Simulation summary

a-GaZnO (Ga:Zn = 2:1), O atom (neighbours Ga at 1.85 Å (which has 4 O), Ga at 1.85 Å (4 O), Zn at 2.02 Å (4 O)), pristine, quenched model 4 by r2SCAN ΔSCF (remark: not checked against measurements; a learned potential made the glass) -> O 1s core-level binding energy shift relative to the O average in the defect-free film -0.02 eV